Task: estimate the r²SCAN+rVV10 result for the etch step F2(g) → F (on a further Si) + F (on the site's own Sn and its neighbour Si), with the surface's Sn-Si parted (the first reaction of F2 near the Sn-Si back bond of (*Si)2(*SiH)SnH; Sn in place of the reacting Si atom) on Si(100)(2×1) with two H atoms per dimer (one on each Si) (1.18 nm² cell).
Answer: ZPE correction to ΔE_rxn (product relative to separated reactants) 0.06 eV

Task: estimate the r²SCAN+rVV10 result for the reaction Si2H6(g) → Si2H5* + H* (dissociative adsorption) at neighbouring atoms of two dimers in one row (bare Ge and bare Ge) on clean Si(001)-(2×1) surface (2.36 nm² cell) (remark: a state with two lone dangling bonds may have a lower, spin-polarized form).
Answer: ZPE(product) − ZPE(separated reactants) 0.02 eV